DFT results

r2SCAN+rVV10 run on Ca2PbF6 (space group Pnma) finished: crystal density = 5.59 g/cm3, E_hull (compound itself excluded from the hull) = 35 meV atom⁻¹, cohesive energy of the solid = 5.12 eV/atom
DFT-r2SCAN run on KThPt4 (space group F-43m), (100) surface, another cut finished: specific surface energy = 1.15 J m-2
DFT-r2SCAN run on AgAl₂AsS₂ (space group Cmc2₁) finished: total magnetic moment per atom = 0.00 μB/atom
DFT-r2SCAN run on ScGaO₃ (space group P6₃cm) finished: crystal density = 4.97 g/cm3, E_hull (compound itself excluded from the hull) = -1 meV atom⁻¹, cohesive energy of the solid = 6.05 eV/atom
DFT-r2SCAN run on ScNi₃ (space group P4₁2₁2) finished: total magnetic moment per atom = 0.14 μB/atom
an optimally tuned hybrid (PBE-based, with a spin-orbit correction) run on TiSn₂O₆ (space group P4₂/mnm) finished: offset of the lowest direct gap above the band gap, calculated with the optimally tuned hybrid = 0.00 eV
r2SCANh run on Rb2CoTe3O12 (space group R-3m) finished: volume = 13.6 Å^3/atom
r2SCAN+rVV10 run on SrCaHf2O6 (space group P42mc) finished: shear modulus = 99 GPa, Young's modulus = 250 GPa
r2SCAN+D4 run on GeSeS (space group C2/c) finished: volume = 26.2 Å^3/atom
r2SCAN+rVV10 run on LiZnSnSbO₆ (space group R3) finished: crystal density = 6.32 g/cm3, E_hull (compound itself excluded from the hull) = 23 meV atom⁻¹, cohesive energy of the solid = 4.52 eV/atom
DFT-r2SCAN run on ZrCuGe (space group I4/mmm) finished: shear modulus = 86 GPa, Young's modulus = 214 GPa
DFT-r2SCAN run on Zr₂InB₃ (space group P-3m1) finished: formation enthalpy = -0.83 eV/atom